Calculated properties

When C2Ge2Pb3Sn in #25 is calculated with GGA-PBEsol, the calculated density is 7.957 g cm⁻³, the average distance from each atom to its closest neighbor is 2.399 angstrom, the lattice parameter along the a axis is 3.814 angstrom, the lattice parameter b is 4.129 angstrom, the cell length c is 12.05 angstrom and the average nearest-neighbor distance at the 2-coordinate Pb site is 2.368 angstrom. When GeSnSSe in Pmm2 is calculated with GGA-PBE, the calculated density is 4.989 g cm⁻³, the average distance from each atom to its closest neighbor is 2.722 angstrom, the lattice parameter along the a axis is 3.988 angstrom, the lattice parameter b is 5.768 angstrom, the cell length c is 4.375 angstrom and the average nearest-neighbor distance at the 6-coordinate Ge site is 2.961 angstrom. When Ta5VC6 in P-3m1 is calculated with GGA-PBE, the calculated density is 13.06 g cm⁻³, the average distance from each atom to its closest neighbor is 2.209 angstrom, the lattice parameter along the a axis is 3.141 angstrom, the cell length c is 15.29 angstrom and the average nearest-neighbor distance at the 6-coordinate V site is 2.156 angstrom. When zinc blende CTa is calculated with GGA-PBEsol, the calculated density is 11.63 g cm⁻³, the average distance from each atom to its closest neighbor is 2.076 angstrom, the lattice parameter along the a axis is 4.795 angstrom and the shortest interatomic distance involving Ta is 2.076 angstrom. When CTa (face-centred cubic, Fm-3m) is measured, the density is 14.3 g/cm³. When Ge3O9Sn2Zr in #65 is calculated with r2SCAN meta-GGA, the calculated density is 5.612 g cm⁻³, the average distance from each atom to its closest neighbor is 2.028 angstrom, the lattice parameter along the a axis is 5.747 angstrom, the lattice parameter b is 17.68 angstrom, the cell length c is 4.021 angstrom and the average nearest-neighbor distance at the 12-coordinate Ge site is 2.879 angstrom. We ran PBE+D3(BJ) on Sc2Te3 in R-3m and found that its calculated density is 5.526 g cm⁻³, its average distance from each atom to its closest neighbor is 2.859 angstrom, its lattice parameter along the a axis is 4.060 angstrom, its cell length c is 29.85 angstrom and its average nearest-neighbor distance at the 6-coordinate Sc site is 2.914 angstrom. In the lab, Sc2Te3 (hexagonal) shows a density of 5.29 g/cm³ (298 K). When TaWO4 in P-421m is calculated with GGA-PBEsol, the calculated density is 10.40 g cm⁻³, the average distance from each atom to its closest neighbor is 1.994 angstrom, the lattice parameter along the a axis is 4.940 angstrom, the cell length c is 5.610 angstrom and the average nearest-neighbor distance at the 6-coordinate W site is 2.010 angstrom. We ran r2SCAN meta-GGA on In2O5Pb2 in #46 and found that its calculated density is 8.209 g cm⁻³, its average distance from each atom to its closest neighbor is 2.169 angstrom, its lattice parameter along the a axis is 16.02 angstrom, its lattice parameter b is 6.163 angstrom, its cell length c is 5.932 angstrom and its average nearest-neighbor distance at the 7-coordinate Pb site is 2.677 angstrom.